We ran LDA on ThSb2 (P4/nmm) and found that its density of states within about 0.2 eV of the Fermi level is 0.390 states/eV per atom.